Simulation summary

Q: What does DFT (PBE) give for cubic CaRh$_2$O$_4$ in Fd$\bar{3}$m (+4.5% shear strain between [001] and [110]) (remark: doubtful)?
A: The electron effective mass m* is 1.33 m₀.